Hf2Zr2N3(11-20) surface (R3m, #160), 8.1 Å thin film by PET-MAD-S 1.6 (machine-learned potential) => specific surface energy 2.44 J/m²
RuFe(110) surface (Pm-3m, #221), 4.2 Å thin film by PBE => specific surface energy 2.24 J/m²
zincblende InP(110) surface, 10.4 Å thin film by revPBE (remark: doubtful: it includes the strain energy of another functional's geometry) => specific surface energy 0.50 J/m²; vs experimental value: surface energy 0.86 J/m² (single crystal, (110) face, indentation bend fracture)
VReB4(11-20) surface (P-6m2, #187), 4.3 Å thin film by MACE-MPA-0 (machine-learned potential) => specific surface energy 2.81 J/m²
WCr2P3 (P-6m2), (11-20) surface, 4.7 Å film by PBEsol (remark: doubtful) => specific surface energy 2.44 J/m²
SnCd2Se2Te(11-20) surface (P3m1, #156), 6.3 Å thin film by SevenNet-l3i5 (machine-learned potential) => specific surface energy 0.34 J/m²
antifluorite K2Te(111) surface, 9.5 Å thin film by r2SCAN => specific surface energy 0.16 J/m²
Ti3SeS2 (Cm), (010) surface, 9.8 Å film by r2SCAN (remark: doubtful: it includes the strain energy of another functional's geometry) => specific surface energy 1.61 J/m²